Calculated properties

Q: What does DFT-r2SCAN give for the (010) face of Ag3InSn2 (space group Cmcm, No. 63) (thickness t = 4.3 Å)?
A: The work function φ is 4.23 eV.

Q: What does N12 give for a neutral Ce monovacancy (VCe) in CeRuSiH (space group P4/nmm, No. 129) (32 atoms/cell)?
A: The net spin magnetic moment per cell is 4.285 μB and the maximum site-projected spin moment is 0.731 μB.